{"compound": "amorphous InGaZnO4 of low density (4.75 g/cm³)", "system": "O atom (bonded to 2 Ga and 1 Zn; 3.24 Å from the defect) at interstitial H (charge +1; as a hydroxyl; nearest metals Ga at 2.4 Å, In at 2.6 Å, Zn at 2.8 Å, Ga at 3.2 Å and Zn at 3.3 Å)", "method": "HSE06 on r2SCAN geometries", "remark": "such values missed their lab check; a learned potential made the glass", "quadrupole coupling C_Q of ¹⁷O [MHz]": 4.96}
{"compound": "amorphous oxide of In and Ga in the atomic ratio 1:2", "system": "O atom (bonded to 2 In and 1 Ga at 2.01 to 2.11 Å), defect-free, quenched sample 1", "method": "HSE06 on r2SCAN geometries", "remark": "such values missed their lab check; a learned potential made the glass", "quadrupole coupling C_Q of ¹⁷O [MHz]": 5.35}
{"compound": "amorphous In-Ga-Zn oxide (In:Ga:Zn = 10:1:1)", "system": "O atom (bonded to 4 In at 2.15 to 2.19 Å), defect-free, quenched sample 2", "method": "r²SCAN", "remark": "such values missed their lab check; a learned potential made the glass", "quadrupole coupling C_Q of ¹⁷O [MHz]": -1.64, "field-gradient asymmetry η": 0.67}
{"compound": "amorphous In-Ga-Zn-O (In:Ga:Zn = 5:1:6)", "system": "O atom (bonded to 3 In and 1 Zn at 1.93 to 2.41 Å), defect-free, quenched sample 4", "method": "HSE06 on r2SCAN geometries", "remark": "such values missed their lab check; a learned potential made the glass; the sign means little, as η is near 1", "quadrupole coupling C_Q of ¹⁷O [MHz]": -2.37}
{"compound": "amorphous In-Ga-Zn oxide (In:Ga:Zn = 4:2:3)", "system": "O atom (bonded to 1 In, 1 Ga and 2 Zn at 1.82 to 2.26 Å), defect-free, quenched sample 6", "method": "r2SCAN with semicore states", "remark": "such values missed their lab check; a learned potential made the glass", "quadrupole coupling C_Q of ¹⁷O [MHz]": 1.89}
{"compound": "amorphous In-Ga-Zn-O (In:Ga:Zn = 1:3:2)", "system": "O atom (bonded to 2 In and 1 Zn; 3.84 Å from the defect) at an O vacancy (charge 0; the missing O was bonded to 2 In and 1 Ga; nearest metals Ga at 1.6 Å, In at 1.7 Å, In at 2.2 Å, Zn at 2.7 Å and Ga at 2.7 Å)", "method": "LAK on r2SCAN geometries", "remark": "such values missed their lab check; a learned potential made the glass", "quadrupole coupling C_Q of ¹⁷O [MHz]": -2.16}
{"compound": "amorphous In-Ga-Zn-O (In:Ga:Zn = 3:1:1)", "system": "O atom (bonded to 2 In and 1 Zn at 1.97 to 2.07 Å), defect-free, quenched sample 2", "method": "r2SCAN with semicore states", "remark": "such values missed their lab check; a learned potential made the glass", "quadrupole coupling C_Q of ¹⁷O [MHz]": 4.29}
{"compound": "amorphous In-Ga-Zn oxide (In:Ga:Zn = 1:3:6)", "system": "O atom (bonded to 1 Ga and 3 Zn; 3.04 Å from the defect) at an O vacancy holding one H (charge -1; as H on metal; the missing O was bonded to 2 Ga and 2 Zn; nearest metals Ga at 1.8 Å, Ga at 2.2 Å, Zn at 2.4 Å, Zn at 2.6 Å and Zn at 2.9 Å)", "method": "LAK on r2SCAN geometries", "remark": "such values missed their lab check; a learned potential made the glass; metals trap two of the electrons, and in HSE06 such forms are almost never as stable as charge +1", "quadrupole coupling C_Q of ¹⁷O [MHz]": -2.36}
{"compound": "amorphous oxide of Ga and Zn in the atomic ratio 1:2", "system": "O atom (neighbours Ga at 1.81 Å (which has 4 O), Zn at 1.91 Å (4 O), Zn at 1.93 Å (4 O); 3.76 Å from the defect) at an O vacancy (charge 0; the missing O was bonded to 2 Ga and 1 Zn; nearest metals Ga at 1.6 Å, Ga at 1.6 Å, Zn at 2.9 Å, Zn at 3.4 Å and Zn at 3.4 Å)", "method": "LAK on r2SCAN geometries", "remark": "such values missed their lab check; a learned potential made the glass; includes a lasting rearrangement of the glass", "quadrupole coupling C_Q of ¹⁷O [MHz]": 5.25, "field-gradient asymmetry η": 0.16}
{"compound": "amorphous oxide of In and Zn in the atomic ratio 1:3", "system": "O atom (of a hydroxyl; neighbours Zn at 1.97 Å (which has 5 O), In at 2.10 Å (6 O); H at 1.011 Å; 1.01 Å from the defect) at interstitial H (charge +1; as a hydroxyl; nearest metals Zn at 2.3 Å, In at 2.5 Å, Zn at 2.7 Å, Zn at 2.7 Å and Zn at 2.8 Å)", "method": "r²SCAN", "remark": "such values missed their lab check; a learned potential made the glass; includes a lasting rearrangement of the glass", "quadrupole coupling C_Q of ¹⁷O [MHz]": -3.74, "field-gradient asymmetry η": 0.64}
{"compound": "amorphous In-Ga-Zn-O (In:Ga:Zn = 2:1:3)", "system": "O atom (bonded to 1 In and 3 Zn at 1.90 to 2.18 Å), defect-free, quenched sample 1", "method": "r2SCAN with semicore states", "remark": "such values missed their lab check; a learned potential made the glass", "quadrupole coupling C_Q of ¹⁷O [MHz]": 3.08}
{"compound": "amorphous In-Ga oxide (In:Ga = 1:1)", "system": "O atom (bonded to 1 In and 3 Ga; 3.28 Å from the defect) at an O vacancy (charge +2; the missing O was bonded to 3 In and 1 Ga; nearest metals Ga at 2.0 Å, In at 2.3 Å, In at 2.5 Å, In at 2.7 Å and In at 3.3 Å)", "method": "r²SCAN", "remark": "such values missed their lab check; a learned potential made the glass", "quadrupole coupling C_Q of ¹⁷O [MHz]": -2.79, "field-gradient asymmetry η": 0.46}